dried amorphous SiO2, with strained, exposed Si and 1.4 free OH per nm², reaction MoO2Cl2 → MoO2Cl2* (in which the surface's O-Si bond parts) at a full inhibitor layer of aniline (bound by aniline → C6H6N* + H*; 1.4 per nm²), less one molecule per cell,, 1.45 nm² cell, gas at 10 Pa / transition-state theory on rev-vdW-DF2//r²SCAN+rVV10 (remark: not checked against measurements; an unconfirmed saddle; one patch of a glass that a learned potential made; the product can fall back, so it assumes a further step that takes 1 s; the slab has a lower form; with estimated vibrations) / common logarithm of the net per-site reaction rate in s⁻¹ at 250 °C, competition from other reactions ignored 1.8 / common logarithm of the net per-site reaction rate in s⁻¹ at 400 °C, competition from other reactions ignored -1.1 / common logarithm of the net per-site reaction rate in s⁻¹ at 550 °C, competition from other reactions ignored -3.3